Computed values

We ran optB88-vdW on VAu₃ (Pm3̄m) and found that its C12 is 130.0 GPa, its C44 is 35.05 GPa, its maximum spin magnetic moment on a single atom is 2.549 μ_B, its polycrystalline Poisson's ratio ν (Hill average) is 0.427, its speed of sound (longitudinal, polycrystalline) is 3.281 km s⁻¹ and its transverse wave speed cT in a polycrystalline solid is 1.170 km s⁻¹.